{"formula": "Pt3Ni4", "sg": "Cm, no. 8", "case": "no spin", "xc": "r2SCAN", "calculated VBM–CBM gap [eV]": 0.00}
{"formula": "TiO2(B)", "sg": "C2/m, no. 12", "case": "+2% uniaxial strain along [010], other dimensions held", "xc": "GFN1-xTB (tight binding)", "calculated VBM–CBM gap [eV]": 2.07, "measured": "TiO2 (TiO2 (B), C2/m): band gap = 3.0 eV (n-type)"}